Formula & Functional & Remark & Terrace hopping rate per path at 25 °C [s⁻¹] & Terrace hopping rate per path at 100 °C [s⁻¹] & Terrace hopping rate per path at 250 °C [s⁻¹] & Terrace hopping rate per path at 400 °C [s⁻¹] \\
\hline
isolated Ir adatom at an Sn-alloyed B-type step edge on Ir(111) (Sn in alternate edge sites) & transition-state theory on PBEsol with r²SCAN+rVV10's prefactor & the same calculation in r2SCAN+rVV10 missed its lab check on barriers; the adatom is metastable, as it's lower once it enters or rearranges the surface; the added element's arrangement is assumed & 8.2e+06 & 1e+08 & 1.8e+09 & 8.6e+09 \\